First-principles data

Formula	Space group	Functional	Result
WPd12Zn3	P4/mmm	r2SCAN	closest Pd–Zn contact distance 2.70 angstrom; minimum Pd–Pd interatomic distance 2.71 angstrom; closest W–Pd contact distance 2.71 angstrom
Sr2Sc2Sn2O	I4/mmm	r2SCAN	closest Sc–O contact distance 2.28 angstrom; closest Sr–O contact distance 2.87 angstrom; closest Sc–Sn contact distance 3.07 angstrom
CsCuWS4	P21/m	r2SCAN+rVV10	closest W–S contact distance 2.19 angstrom; closest Cu–S contact distance 2.28 angstrom; closest Cs–S contact distance 3.51 angstrom
NaCeIn2Cl6	C2/m	r2SCAN+U	closest Ce–Cl contact distance 2.74 angstrom; closest Na–Cl contact distance 2.77 angstrom; closest In–Cl contact distance 3.17 angstrom
LaNiRhIn2	P4/nmm	r2SCAN	closest Ni–In contact distance 2.49 angstrom; closest Rh–In contact distance 2.66 angstrom; closest La–Rh contact distance 3.28 angstrom
C11H16BrN	P21	r2SCAN+rVV10	closest H–N contact distance 1.05 angstrom; closest C–H contact distance 1.08 angstrom; minimum C–C interatomic distance 1.39 angstrom; closest H–Br contact distance 2.20 angstrom
Rb3VBr6	P21/c	r2SCAN+U+rVV10	closest V–Br contact distance 2.55 angstrom; closest Rb–Br contact distance 3.26 angstrom
Ca2Ni2Zn3	C2/m	r2SCAN	closest Ni–Zn contact distance 2.41 angstrom; closest Ca–Ni contact distance 2.80 angstrom
Ba4CePu3O12	Cm	r2SCAN+U	closest Pu–O contact distance 2.22 angstrom; closest Ce–O contact distance 2.24 angstrom; closest Ba–O contact distance 2.68 angstrom
Sr3Fe2TeO9	P-3m1	r2SCAN+U	closest Fe–O contact distance 1.91 angstrom; closest Te–O contact distance 1.92 angstrom; closest Sr–O contact distance 2.74 angstrom
Ca2PtGe3	Fmmm	r2SCAN	closest Pt–Ge contact distance 2.41 angstrom; closest Ca–Ge contact distance 3.20 angstrom
C12H10Br2	C2/c	r2SCAN+rVV10	closest C–H contact distance 1.08 angstrom; minimum C–C interatomic distance 1.37 angstrom; closest C–Br contact distance 1.91 angstrom
YBC	C2/m	r2SCAN	closest B–C contact distance 1.43 angstrom; closest Y–C contact distance 2.39 angstrom
Ba2AgGe	P21/m	r2SCAN	closest Ag–Ge contact distance 2.80 angstrom; closest Ba–Ag contact distance 3.29 angstrom
AgTaCl6	R-3	r2SCAN+rVV10	closest Ta–Cl contact distance 2.36 angstrom; closest Ag–Cl contact distance 2.70 angstrom
AgSe3	I4/mmm	r2SCAN	closest Ag–Se contact distance 2.76 angstrom; minimum Se–Se interatomic distance 2.76 angstrom
YPd2Cu	I4/mmm	r2SCAN	closest Pd–Cu contact distance 2.85 angstrom; closest Y–Pd contact distance 2.85 angstrom
YCuC	C2/m	r2SCAN	minimum C–C interatomic distance 1.36 angstrom; closest Cu–C contact distance 2.33 angstrom; closest Y–C contact distance 2.41 angstrom
FrCr5Se8	C2/m	r2SCAN	closest Cr–Se contact distance 2.48 angstrom; closest Fr–Se contact distance 3.66 angstrom
Ba2Ag5BiS6	C2/m	r2SCAN	closest Ag–S contact distance 2.39 angstrom; closest Bi–S contact distance 2.85 angstrom; closest Ba–S contact distance 3.18 angstrom
La2RhPt3Al4	P-4m2	r2SCAN	closest Pt–Al contact distance 2.50 angstrom; closest Rh–Al contact distance 2.50 angstrom; closest La–Pt contact distance 3.29 angstrom
AgZnMn4Se8	F-43m	r2SCAN	closest Zn–Se contact distance 2.47 angstrom; closest Ag–Se contact distance 2.54 angstrom; closest Mn–Se contact distance 2.54 angstrom
Ti3VCo4	P4/mmm	r2SCAN	closest V–Co contact distance 2.54 angstrom; closest Ti–Co contact distance 2.56 angstrom
C15H10Cl2O2	P-1	r2SCAN+rVV10	closest H–O contact distance 0.99 angstrom; closest C–H contact distance 1.08 angstrom; closest C–O contact distance 1.24 angstrom; minimum C–C interatomic distance 1.36 angstrom; closest C–Cl contact distance 1.72 angstrom
Y10RuZn3	P63/mmc	r2SCAN	closest Y–Ru contact distance 2.75 angstrom; closest Y–Zn contact distance 3.06 angstrom
Sc5Ni2RhIn2	P4/mbm	r2SCAN	closest Sc–Ni contact distance 2.55 angstrom; closest Sc–Rh contact distance 2.78 angstrom; closest Ni–In contact distance 2.96 angstrom
AmOBr3	C2/m	r2SCAN+rVV10	closest Am–O contact distance 2.16 angstrom; closest Am–Br contact distance 2.69 angstrom
Rb2ZrW3O12	C2	r2SCAN	closest W–O contact distance 1.78 angstrom; closest Zr–O contact distance 2.08 angstrom; closest Rb–O contact distance 2.92 angstrom
Fe2Pt2O7	Fd-3m	r2SCAN+U	closest Pt–O contact distance 1.98 angstrom; closest Fe–O contact distance 2.10 angstrom
CaSn(SO4)2	P-3m1	r2SCAN	closest S–O contact distance 1.46 angstrom; closest Sn–O contact distance 2.47 angstrom; closest Ca–O contact distance 2.48 angstrom
La6AuZn5	Immm	r2SCAN	closest La–Zn contact distance 3.16 angstrom; closest La–Au contact distance 3.24 angstrom
LaNbRh2Sb2	Pmn21	r2SCAN	closest Nb–Rh contact distance 2.43 angstrom; closest Rh–Sb contact distance 2.63 angstrom; closest La–Rh contact distance 2.93 angstrom